Computed values

crystal & space group & functional & result \\
\hline
WSi$_2$O$_6$ & C2/c & r2SCAN+U, with HSE06's ε∞ & highest zone-centre vibrational frequency including the LO shift 1217 cm⁻¹; birefringence Δn at zero frequency 0.48 \\
Ru$_2$BaO$_6$ & P$\bar{3}$1m & r2SCAN, with HSE06's ε∞ & highest zone-centre vibrational frequency including the LO shift 694 cm⁻¹; birefringence Δn at zero frequency 1.37 \\
VTiO$_4$ & P$\bar{4}$2$_1$m & r2SCAN+U, with HSE06's ε∞ & highest zone-centre vibrational frequency including the LO shift 869 cm⁻¹; highest principal index of refraction 2.64 \\
SrMnC$_2$O$_6$ & P6$_3$/m & r2SCAN+U, with HSE06's ε∞ & highest zone-centre vibrational frequency including the LO shift 1569 cm⁻¹; Pekar factor 1/ε$_∞$ − 1/ε_0 0.258 \\
V$_3$Ti$_2$O$_{10}$ & Pmn2$_1$ & r2SCAN+U, with HSE06's ε∞ & highest zone-centre vibrational frequency including the LO shift 879 cm⁻¹; highest principal index of refraction 2.63 \\
Mn4Ti3Ge2O18 & C2/m & r2SCAN+U, with PBEsol+U's ε∞ & highest zone-centre vibrational frequency including the LO shift 815 cm⁻¹; birefringence Δn at zero frequency 2.46 \\